DFT results

According to r2SCAN on r2SCAN+rVV10 geometries, reacted BCl3 (split into BCl2 (on O and Ru) and Cl (on Ru)) on 0.25 ML O(hcp)/Ru(0001)-(2×2) (coverage 0.99 per nm²) (remark: other products may be lower) has a work function with the adsorbate present of 5.37 eV.
At the r2SCAN on r2SCAN+rVV10 geometries level, intact adsorbed N2H4 on uncovered (110) face of tungsten (coverage 0.88 per nm²) shows a work function with the adsorbate present of 3.67 eV.
According to r2SCAN on r2SCAN+rVV10 geometries, reacted SiMe3Cl (split into C2H6Si (on Ru), CH3 (on Ru) and Cl (on Al and Ru)) on clean (110) surface of RuAl (coverage 1.00 per nm²) (remark: other products may be lower) has a work function with the adsorbate present of 4.38 eV.
At the r2SCAN on r2SCAN+rVV10 geometries level, intact adsorbed iPrOH on uncovered (110) face of molybdenum (coverage 0.89 per nm²) shows a work function with the adsorbate present of 3.62 eV.
According to r2SCAN on r2SCAN+rVV10 geometries, intact adsorbed MoOCl4 on uncovered (111) face of copper (coverage 1.14 per nm²) (remark: at best metastable, as a reacted form is lower) has a work function with the adsorbate present of 5.26 eV.
At the r2SCAN on r2SCAN+rVV10 geometries level, intact adsorbed COS on bare Ir(111) (coverage 0.98 per nm²) (remark: at best metastable, as a reacted form is lower) shows a work function with the adsorbate present of 5.35 eV.